Q: What does GGA-PBEsol give for a two-dimensional (2D) nanosheet of Bi6Sb2Se7S5?
A: The energy of mixing from Bi3SbSe6 and Bi3SbS6 as such sheets is 5.773 meV/atom.